crystal  space group  system  theory  remark  result
ordered ZnSe0.125Te0.875  P3m1  neutral v_Zn defect (site 3 of 8), calculated in a cell of 48 atoms  DD-RSH-CAM  doubtful: the moment doesn't fit the electron count, so bands are partly filled on this k-mesh  calculated width of the largest electronic gap close to EF 1.435 eV; calculated E_LUMO − E_HOMO 0.000 eV; total magnetization of the cell 1 μ_B; largest on-site spin moment 0.170 μ_B
Li3ClI2  Imm2  neutral Ar_i defect, calculated in a cell of 30 atoms  GW (G0W0@r2SCAN)  -  calculated width of the largest electronic gap close to EF 6.565 eV; calculated E_LUMO − E_HOMO 6.565 eV
antiperovskite Rb3AuO  Pm-3m  -  B1WC  -  calculated width of the largest electronic gap close to EF 1.074 eV; calculated E_LUMO − E_HOMO 1.074 eV
HfSn4S3Se7  P3m1  -  HSE06+D3(BJ)  -  calculated width of the largest electronic gap close to EF 0.928 eV; calculated E_LUMO − E_HOMO 0.928 eV
BaAgI3  C2/m  -  PBEsol  -  calculated width of the largest electronic gap close to EF 2.614 eV; calculated E_LUMO − E_HOMO 2.614 eV
Sr2As  I4/mmm  -  PBEsol0  doubtful  calculated width of the largest electronic gap close to EF 0.544 eV; calculated E_LUMO − E_HOMO 0.544 eV
Ba2SnTe3  P-3m1  neutral v_Ba defect, calculated in a cell of 24 atoms  HSE06  doubtful: the cell, or its vacuum, may be too small for this result  calculated width of the largest electronic gap close to EF 0.727 eV; calculated E_LUMO − E_HOMO 0.594 eV
CaAl2Se4  Cccm  -  MS0  -  calculated width of the largest electronic gap close to EF 3.717 eV; calculated E_LUMO − E_HOMO 3.717 eV